{"compound": "the transition state of the gas-phase protolysis TaH3Cp2 + HBr → TaH2Cp2Br + H2", "system": "singlet path", "method": "ωB97X-D3(BJ)", "length of the Ta-H bond being cleaved [angstrom]": 2.57, "Mayer bond order (MBO) of the Ta–H bond being broken": 0.15, "length of the H-Br bond being cleaved [angstrom]": 2.46, "Mayer bond order (MBO) of the H–Br bond being broken": 0.00, "Ta···Br separation in the nascent bond [angstrom]": 3.29, "forming-bond Ta-Br Mayer BO": 0.47}
{"compound": "reactant complex of the gas-phase protolysis TaH3Cp2 + HCl → TaH2Cp2Cl + H2", "system": "2S+1 = 1", "method": "ωB97X-D3(BJ)", "Ta-H bond length (bond that breaks during the reaction) [angstrom]": 1.77, "Mayer bond order for the tantalum–hydrogen bond that undergoes cleavage in the reaction": 0.81, "H-Cl bond length (bond that breaks during the reaction) [angstrom]": 1.32, "Mayer bond order for the hydrogen–chlorine bond that undergoes cleavage in the reaction": 0.85, "distance between the Ta and Cl atoms that become bonded in the reaction [angstrom]": 4.01, "MBO of the Ta–Cl bond that forms in the reaction": 0.07}